Computed values

ZB indium phosphide, (C_{P}–C_{P}) defect complex, charge +1, spin 1/2, about Cs symmetry by PBEsol on HSE06 geometries (remark: this charge is never the stable one) → total carbon spin population 0.00 electrons, total indium spin population 0.56 electrons, total phosphorus spin population 0.44 electrons
4H-silicon carbide (P63mc), (F_{C}–Ti_{Si}) defect complex, 4H polytype, charge 0, spin 1/2, on the hexagonal site of Si and the quasi-cubic site of C, about Cs symmetry by DFT-HSE06 → total carbon spin population 0.13 electrons, total fluorine spin population 0.06 electrons, total silicon spin population 0.26 electrons, total titanium spin population 0.55 electrons